Within rev-vdW-DF2, the band of the symmetric Al-C stretch of CH3 bonded to Al (mixed with the rock of CH3 bonded to Al; the higher in wavenumber of 2 such; one mode per cell) at the reacting site after the step O-SiMe3* + Al2Me6 → O-Al2Me5* + SiMe4 (earlier: SiMe3(NMe2) binds at O-H and loses NMe2 as HNMe2) on alpha-cristobalite SiO2 (101) surface carrying 4.9 × 10¹⁴ single silanols/cm² (A_cell = 1.6 nm²) (remark: not checked against measurements; the product may have lower forms) is found to have an IR intensity per cell from the dynamic dipole normal to the surface of 2.2 km/mol.